DFT results

compound & space group & system & theory & remark & result \\
\hline
rock-salt CdSe & - & S at the Se position, 1 in 27 & PBEsol+D3(BJ) & doubtful: it includes the strain energy of another functional's geometry & substitutional energy -0.39 eV \\
SnTaO$_{3}$ & C2, monoclinic & Al at the Sn position (site 2 of 2), 1 in 6 & r2SCAN+D3(BJ)-ATM & doubtful: the moment doesn't fit the electron count, so bands are partly filled on this k-mesh & cell spin magnetic moment 0.556 μB; largest atomic spin magnetic moment 0.025 μB \\
AgCo$_{2}$GaF$_{8}$ & Cmmm, orthorhombic & neutral H interstitial, 24-atom cell & PBEsol+SOC & not the ground state & cell spin magnetic moment 10.99 μB; largest atomic spin magnetic moment 2.507 μB; highest atom-resolved orbital moment m$_{L}$ in absolute value 0.241 μB \\
GaBSb2 & R3m & neutral Ga-on-B antisite, 28-atom cell & PBEsol & - & density of states within about 0.4 eV of the Fermi energy 0.104 states/eV per atom \\